Crystal & Case & Functional & Remark & Thermochemical threshold energy at 0 K [eV] \\
\hline
Cl-loss channel forming GeI$_{3}$⁻ in DEA to gaseous GeClI$_{3}$ & - & CCSD(T)//ωB97X-D3(BJ) & not checked against measurements & -0.26 \\
electron-impact fragmentation of PH$_{2}$I gas into the cation PH$_{2}$⁺ and the atomic anion I⁻ & - & PBE0-D3(BJ)//ωB97X-D3(BJ) & not checked against measurements & 9.20 \\
gas-phase dissociative ionization e⁻ + 4-CF3C6H4NH2 → C7H4F3⁺ (SMILES FC(F)(F)c1cc[c]cc1) + NH2 + 2 e⁻ & parent molecule: 4-(trifluoromethyl)aniline & r2SCAN-D4//ωB97X-D3(BJ) & - & 12.98 \\
gas-phase ion-pair formation e⁻ + ZrCl3(OMe) → ZrCl3⁻ + OCH3⁺ (rearranged) + e⁻ & - & B2GP-PLYP-D3(BJ)//ωB97X-D3(BJ) & not checked against measurements; a ground state's spin is unsure; spin-contaminated & 10.99 \\
electron-impact fragmentation of ZrH$_{2}$F$_{2}$ gas into the cation ZrHF$_{2}$⁺ and the atomic anion H⁻ & - & PBE0-D3(BJ)//ωB97X-D3(BJ) & not checked against measurements & 10.14 \\
the gas-phase ion-pair formation e⁻ + As(NCO)3 → As(NCO)2⁺ + NCO⁻ + e⁻ & - & PBE0-D3(BJ)//ωB97X-D3(BJ) & not checked against measurements & 7.94 \\
electron-attachment-induced cleavage of vapor-phase SbF$_{2}$Br into neutral SbF$_{2}$ and the atomic bromine anion & - & B2GP-PLYP-D3(BJ)//ωB97X-D3(BJ) & not checked against measurements & -0.23 \\
the gas-phase dissociative ionization e⁻ + Ir(C2H4)(CO) → Ir(C2H4)⁺ + CO + 2 e⁻ & - & ωB97M-V//ωB97X-D3(BJ) & not checked against measurements & 9.70 \\
electron-impact cracking of Ir(CO)(NH$_{3}$) gas to Ir(NH$_{3}$)⁺ + CO + 2e⁻ & - & CCSD(T)//ωB97X-D3(BJ) & not checked against measurements & 10.39 \\
dissociative ionization of gaseous Rh(OAc) by electron impact yielding Rh⁺ + OAc + 2 e⁻ & - & B2GP-PLYP-D3(BJ)//ωB97X-D3(BJ) & not checked against measurements; an atom's spin-orbit lowering may be too small & 10.94 \\
the gas-phase dissociative ionization e⁻ + Ti(MeCp)Br3 → TiBr3 + MeCp⁺ + 2 e⁻ & - & ωB97M-V//ωB97X-D3(BJ) & not checked against measurements; a ground state's spin is unsure & 11.03 \\
ionizing electron–GaH$_{3}$(OH$_{2}$) collision producing GaH$_{3}$ + H$_{2}$O⁺ + 2e in the gas phase & - & ωB97M-V//ωB97X-D3(BJ) & not checked against measurements & 12.93 \\
gas-phase ion-pair formation e⁻ + SiMe(OMe)2 → SiMe(OMe)⁺ + OCH3⁻ + e⁻ & - & r2SCAN-D4//ωB97X-D3(BJ) & not checked against measurements & 9.66 \\
the gas-phase dissociative ionization e⁻ + TaOI2 → TaI2 + O⁺ + 2 e⁻ & - & B2GP-PLYP-D3(BJ)//ωB97X-D3(BJ) & not checked against measurements; a ground state's spin is unsure & 21.98 \\
dissociative (e,2e) reaction of gas-phase GaF$_{3}$(CO) leading to neutral GaF$_{2}$(CO) and the F⁺ ion & - & r2SCAN-D4//ωB97X-D3(BJ) & not checked against measurements & 22.88 \\
gas-phase ion-pair formation e⁻ + SiCl3(OiPr) → SiCl3⁻ + OiPr⁺ (rearranged) + e⁻ & - & PBE0-D3(BJ)//ωB97X-D3(BJ) & not checked against measurements & 7.68 \\
gas-phase dissociative ionization e⁻ + SnH3(OiPr) → SnH2(OiPr) + H⁺ + 2 e⁻ & - & ωB97M-V//ωB97X-D3(BJ) & not checked against measurements & 16.57 \\
gas-phase dissociative electron attachment e⁻ + GeEt2Cl2 → GeEt2Cl + Cl⁻ & - & B2GP-PLYP-D3(BJ)//ωB97X-D3(BJ) & not checked against measurements & 0.78 \\
C-loss channel forming CF⁻ in DEA to gaseous C$_{2}$F & parent molecule: fluoroethynyl radical & ωB97M-V//ωB97X-D3(BJ) & not checked against measurements & 4.81 \\
gas-phase dissociative electron attachment e⁻ + InH2(NEt2) → InH(NEt2)⁻ + H & - & PBE0-D3(BJ)//ωB97X-D3(BJ) & not checked against measurements & 1.31 \\
electron-impact cracking of Ca(OH)$_{2}$ gas to Ca(OH)⁺ + OH + 2e⁻ & - & PBE0-D3(BJ)//ωB97X-D3(BJ) & not checked against measurements & 9.91 \\
e + AlI → Al+ + I- + e (ion-pair production, gas phase) & - & B2GP-PLYP-D3(BJ)//ωB97X-D3(BJ) & not checked against measurements & 6.67 \\
gas-phase dissociative electron attachment e⁻ + Se(vinyl)Cl → Se(vinyl)⁻ + Cl & - & PBE0-D3(BJ)//ωB97X-D3(BJ) & not checked against measurements & 0.57 \\
the gas-phase dissociative ionization e⁻ + Rh(hfac)(C2H4) → Rh(hfac) + C2H4⁺ + 2 e⁻ & hfac: hexafluoroacetylacetonato & B2GP-PLYP-D3(BJ)//ωB97X-D3(BJ) & not checked against measurements; a ground state's spin is unsure & 12.19 \\